tetragonal TiTaNbC3 [#107] was studied in DFT (r2SCAN), where its lattice constant a equals 3.137 Å, its unit cell dimension c equals 13.28 Å, its volumetric mass density equals 9.087 g/cm³, its ⟨d_NN⟩ equals 2.178 Å and its average distance between Nb and its 6 nearest neighbours equals 2.223 Å.
A W_Mo center (site 1 of 4) in trigonal Mo4S3Se5 [#156] (site fraction 1/12) was studied in r2SCAN+D3(BJ), where its lattice constant a equals 3.250 Å, its unit cell dimension c equals 25.51 Å, its ⟨d⟩ from the doped site to its 6 NNs equals 2.466 Å and its volume change per atom equals 0.044 %.